Calculated properties

At the r2SCAN+U shifted to the HSE06 gap level, UY3O7 (space group Cmcm, no. 63) shows a RI at 589 nm (along a) of 2.08, a n (E ∥ b, λ = 589 nm) of 2.06 and a refractive index along the c axis at 589 nm of 2.00.

At the r²SCAN level, PdIrSrGe2 (space group I-4m2, no. 119) shows a calculated energy gap of 0.0 eV.

According to r²SCAN, MgTi5Zn6 (space group Immm) has a V/N of 16 Å3/atom.

According to r²SCAN, TlPt5As (space group P4/mmm, no. 123) has a reflectivity at 450 nm of 58 %, a reflectivity at 550 nm of 64 %, a reflectivity at 633 nm of 63 % and a reflectivity at 650 nm of 63 %.

According to r2SCAN+rVV10, GeSbS (space group C2/m, no. 12) has an avg. Bader charge (Ge) of 0.62 e, an avg. Bader charge (Sb) of 0.17 e and an avg. Bader charge (S) of -0.79 e.

At the r2SCAN+rVV10 level, KEuVSe4 (space group P21/m) shows a heat of formation of -1.4 eV atom⁻¹.

According to r2SCAN+U, MnFe2Sb2P6O24 (space group R-3, no. 148) has a saturation magnetization of 0.13 T.

According to r²SCAN, RhPdSn (space group Pnma) (remark: metallic, and in good metals electrons carry most of the heat) has a Wiedemann–Franz electronic thermal conductivity at room temperature of 26 W/m-K, a K/G of 3.91, a longitudinal sound velocity of 4.50 km/s, a transverse elastic wave velocity v_t of 1.96 km/s, a mean sound velocity v_m of 2.22 km/s, a T_Debye of 261 K and a minimum phonon thermal conductivity of 0.73 W/m-K.

At the r²SCAN level, Cu2Ir2La3Si4 (space group Immm, no. 71) shows an elastic constant C44 of 72.6 GPa, an elastic constant C55 of 70.7 GPa and an elastic constant C66 of 90.4 GPa.

According to r²SCAN, MgAuZn2 (space group I-4m2) has a principal component of the electric field gradient at the magnesium site of 0.18 ×10²¹ V/m², a quadrupole asymmetry parameter for magnesium of 0.00, a Mg NQCC (absolute value) of 0.865 MHz and a position of the highest-frequency peak in the magnesium NQR spectrum of 0.259 MHz.

At the r2SCAN+rVV10 level, C13H14FNO2S2Si (space group P-1, no. 2) shows an E_above_hull of 390 meV/atom, a cohesion energy of 4.71 eV atom⁻¹ and a theoretical density of 1.47 g/cc.

According to r²SCAN, Ga3CuPt4Ba2 (space group P-4m2, no. 115) has a closest Pt–Ga contact distance of 2.55 Å, a closest Pt–Cu contact distance of 2.60 Å and a closest Ba–Pt contact distance of 3.39 Å.

At the r2SCAN+U+rVV10 level, ScMnTlBr6 (space group P-31c, no. 163) shows a net magnetic moment μ of 0.0 μ_B/atom.

At the r2SCAN+SOC level, SrBiO5N (space group Cm, no. 8) shows a valence-band spin-splitting energy of 0.00 meV and a spin splitting Δ_CB of 3 meV.

At the r2SCAN+U level, Fe3NiLa4O12 (space group P-1, no. 2) shows a La-5d N(E_F) per eV per La atom of 0.005, a La-4f N(E_F) per eV per La atom of 0.003, a Ni-3d N(E_F) per eV per Ni atom of 0.18, a Fe-3d N(E_F) per eV per Fe atom of 0.063 and an O-2p N(E_F) per eV per O atom of 0.075.

According to r²SCAN, Mg2GaSn3 (space group P4/mmm) (remark: elastically unstable) has an elastic constant C11 of 42.7 GPa, an elastic constant C12 of 55.5 GPa, an elastic constant C13 of 49.1 GPa, an elastic constant C33 of 64.3 GPa, an elastic constant C44 of 5.7 GPa and an elastic constant C66 of 23.1 GPa.